{"compound": "bare Ir(111) surface", "system": "surface Ir atom (bonded to 9 Ir, and to O of the adsorbate; level with the adsorbate-free surface's top heavy atom) beside intact adsorbed iPrOH, coverage 0.98 per nm²", "method": "PBEsol ΔSCF on r2SCAN+rVV10 geometries", "binding energy E_b of the iridium 4f7/2 level with respect to the Fermi energy after calibration to one experimental line [eV]": 60.65, "Ir 4f7/2 chemical shift referenced to the substrate's own Ir 4f7/2 line [eV]": -0.16}